DFT results

compound	symmetry	system	functional	result	experimental value
Na2TeO3	P2_1/c, monoclinic	-	r²SCAN	density 4.26 g/cm³; energy above competing phases -59 meV/atom; cohesive energy 3.78 eV/atom	-
2H-BaNiO3	P63/mmc	-	r²SCAN	density 6.13 g/cm³; energy above competing phases -106 meV/atom; cohesive energy 5.00 eV/atom	-
MgBe2P2	P-3m1	-	r²SCAN	density 2.43 g/cm³; energy above competing phases -81 meV/atom; cohesive energy 3.79 eV/atom	-
V2BC	Cmcm, orthorhombic	-	GGA-PBEsol	density 5.79 g/cm³; energy above competing phases 43 meV/atom; states at Fermi level 0.51 per eV per atom	-
Pt12Mg3Sb	P4/mmm, tetragonal	-	r²SCAN	density 16.98 g/cm³; energy above competing phases 20 meV/atom; cohesive energy 5.27 eV/atom; states at Fermi level 0.74 per eV per atom	-
Zr3Pd4Zn4	Immm	no spin	r²SCAN	density 8.49 g/cm³; cohesive energy 4.06 eV/atom; states at Fermi level 0.624 per eV per atom	-
AlAu	P2_1/m, monoclinic	-	GGA-PBEsol	density 11.02 g/cm³; energy above competing phases -15 meV/atom; states at Fermi level 0.23 per eV per atom	density = 10.7 g/cm³ (monoclinic B31)
Mg2Sc6N	Fm-3m, cubic	-	r²SCAN	density 2.90 g/cm³; energy above competing phases 33 meV/atom; cohesive energy 4.07 eV/atom; states at Fermi level 0.67 per eV per atom	-
B2 AlOs	-	-	r²SCAN	density 13.40 g/cm³; energy above competing phases 30 meV/atom; cohesive energy 6.30 eV/atom; states at Fermi level 0.62 per eV per atom	density = 13.288 g/cm³ (X-ray)
Pt2Sr3	R-3, rhombohedral	-	r2SCAN+rVV10	density 7.44 g/cm³; energy above competing phases -15 meV/atom; cohesive energy 4.38 eV/atom; states at Fermi level 0.39 per eV per atom	-
RbSbTeO6	Imma, orthorhombic	-	r²SCAN	density 5.44 g/cm³; energy above competing phases -88 meV/atom; cohesive energy 4.01 eV/atom	-
Li4VO4F	Cc	-	r²SCAN	density 2.43 g/cm³; energy above competing phases 42 meV/atom; cohesive energy 4.95 eV/atom	-
W2Ti2C3	R-3m, rhombohedral	-	r²SCAN	density 10.72 g/cm³; energy above competing phases 15 meV/atom; cohesive energy 7.50 eV/atom; states at Fermi level 0.37 per eV per atom	-
GdRb3Br6	C2, monoclinic	-	r²SCAN	density 3.23 g/cm³; energy above competing phases 36 meV/atom; cohesive energy 3.48 eV/atom	-
Cu2ZnSiTe2S2	C2	-	r2SCAN+rVV10	density 5.19 g/cm³; energy above competing phases 50 meV/atom; cohesive energy 3.64 eV/atom	-
Rh3Sb	Pm-3m, cubic	-	r²SCAN	density 11.81 g/cm³; energy above competing phases 9 meV/atom; cohesive energy 4.99 eV/atom; states at Fermi level 0.38 per eV per atom	-